First-principles data

formula & symmetry & method & remark & result & measured \\
\hline
monoclinic BiSbSe3 & No. 11 & HSE06 & - & ρ 6.029 g cm⁻³; mean nearest-neighbour (NN) spacing 2.736 Å; lattice parameter a 7.190 Å; length of lattice vector b 4.068 Å; c lattice constant 10.85 Å; β (conventional cell) 99.86 degrees & - \\
PdTe2Se3 & Pm & r2SCAN & - & ρ 6.463 g cm⁻³; mean nearest-neighbour (NN) spacing 2.603 Å; lattice parameter a 4.944 Å; length of lattice vector b 3.954 Å; c lattice constant 7.869 Å; β (conventional cell) 91.03 degrees & - \\
BeHgMnSe3 & Imm2 & HSE06 & not the ground state & ρ 5.834 g cm⁻³; mean nearest-neighbour (NN) spacing 2.438 Å; lattice parameter a 3.984 Å; length of lattice vector b 4.012 Å; c lattice constant 17.86 Å; avg. NN distance at the Mn site (4 neighbors) 2.546 Å & - \\
Al2Pt & I4/mcm & r2SCAN & - & ρ 8.584 g cm⁻³; mean nearest-neighbour (NN) spacing 2.624 Å; lattice parameter a 6.044 Å; c lattice constant 5.275 Å; avg. NN distance at the Pt site (10 neighbors) 2.627 Å & Al2Pt (Fm-3m): density = 7.963 g/cm³ (X-ray) \\
monoclinic Sc4SiSeS2 & No. 10 & r2SCAN & - & ρ 3.809 g cm⁻³; mean nearest-neighbour (NN) spacing 2.641 Å; lattice parameter a 6.534 Å; length of lattice vector b 3.763 Å; c lattice constant 6.592 Å; β (conventional cell) 109.3 degrees & - \\
tetragonal BeZnSe2 & No. 122 & r2SCAN & - & ρ 4.875 g cm⁻³; mean nearest-neighbour (NN) spacing 2.297 Å; lattice parameter a 5.434 Å; c lattice constant 10.72 Å; shortest interatomic distance involving Zn 2.445 Å & - \\
monoclinic SnGeO4 & No. 14 & HSE06 & - & ρ 7.275 g cm⁻³; mean nearest-neighbour (NN) spacing 1.909 Å; lattice parameter a 4.878 Å; length of lattice vector b 4.883 Å; c lattice constant 4.901 Å; β (conventional cell) 93.28 degrees & - \\
tetragonal Sr4IrRu & No. 123 & r2SCAN & - & ρ 5.674 g cm⁻³; mean nearest-neighbour (NN) spacing 3.126 Å; mean Ir–neighbor distance (8 nearest neighbors) 3.125 Å; mean Ru–neighbor distance (8 nearest neighbors) 3.130 Å & - \\
orthorhombic Ag2GeSSe2 & No. 44 & r2SCAN & - & ρ 5.443 g cm⁻³; mean nearest-neighbour (NN) spacing 2.399 Å; lattice parameter a 3.902 Å; length of lattice vector b 12.10 Å; c lattice constant 6.181 Å; avg. NN distance at the Ag site (4 neighbors) 2.619 Å & - \\
orthorhombic Sc2CoNi5B4 & No. 65 & r2SCAN & - & ρ 6.558 g cm⁻³; mean nearest-neighbour (NN) spacing 2.178 Å; lattice parameter a 4.788 Å; length of lattice vector b 8.357 Å; c lattice constant 6.146 Å; mean Co–neighbor distance (4 nearest neighbors) 2.051 Å & - \\
MgAuPd2 & P4/mmm & r2SCAN & - & ρ 11.40 g cm⁻³; mean nearest-neighbour (NN) spacing 2.793 Å; lattice parameter a 4.059 Å; avg. NN distance at the Au site (12 neighbors) 2.819 Å & - \\
orthorhombic CaZn3SeTeS2 & No. 25 & r2SCAN & - & ρ 4.186 g cm⁻³; mean nearest-neighbour (NN) spacing 2.449 Å; lattice parameter a 4.089 Å; length of lattice vector b 8.391 Å; c lattice constant 5.860 Å; avg. NN distance at the Ca site (4 neighbors) 2.764 Å & - \\